Task: estimate the HSE06-D3(BJ)//r2SCAN+rVV10 result for the reaction O-H* + MoCp2H2 → O-MoH2(C5H5)* + CpH (MoCp2H2 = bis(cyclopentadienyl)dihydridomolybdenum) on a-HfO2 (6.7 OH/nm²) (1.19 nm² cell) (remark: not checked against measurements; one patch of a glass that a learned potential made).
Answer: reaction energy (from the separated reactants to the adsorbed products) 0.11 eV, reaction energy (from the separated reactants to the separated products) 1.35 eV, reaction energy (from the separated reactants to the separated products, with the surface annealed) 0.61 eV and desorption energy of the gaseous product 1.25 eV